| compound | symmetry | case | functional | mean outward shift of the defect site's first shell of neighbours [Å] | largest shift of a host atom [Å] |
|---|---|---|---|---|---|
| NaCaYF₆ | P3 | neutral V(F) (next to 2 Ca, 8 F, 1 Na and 1 Y), 27-atom host supercell | DFT-HSE06 | 0.002 | 0.042 |
| Mg₂Cd₄SeTe₅ | Pmm2 | neutral V(Cd) (site 3 of 4), 24-atom host supercell | DFT-r2SCAN | -0.110 | 0.175 |
| Sc4InAl2N7 | Cm | neutral In-on-Al antisite (site 2 of 2), 42-atom cell | DFT-r2SCAN | 0.124 | 0.141 |
| Y₁₀In₃Te₃ | P6̄2m | neutral V(In), 32-atom host supercell | DFT-r2SCAN | -0.002 | 0.106 |
| Pt₇Ag | Fm3̄m | neutral V(Pt) (next to 12 Pt), 32-atom host supercell | DFT-r2SCAN | -0.063 | 0.063 |
| CaZn2AlSi | I-4m2 | neutral Zn-on-Si antisite, 25-atom cell | DFT-r2SCAN | -0.013 | 0.067 |
| RbAuZnS₂ | Cmme | neutral Au(S), 30-atom host supercell | DFT-r2SCAN | -0.313 | 0.524 |
| InGa₅N₅As | Cm | neutral V(N) (site 1 of 5), 36-atom host supercell | DFT-r2SCAN | 0.066 | 0.562 |
| LaTi₂AlO₆ | Pmc2₁ | neutral V(Al), 40-atom host supercell | DFT-r2SCAN | 0.563 | 0.618 |
| YTaO₄ | Pmn2₁ | neutral V(Y), 24-atom host supercell | DFT-HSE06 | 0.101 | 0.503 |
| PuNTe | P4/nmm | neutral V(Te), 24-atom host supercell | rVV10 | -0.050 | 0.193 |
| Si₆Ge₅Sn | Pm | neutral V(Si) (site 1 of 6), 24-atom host supercell | DFT-r2SCAN | -0.574 | 2.011 |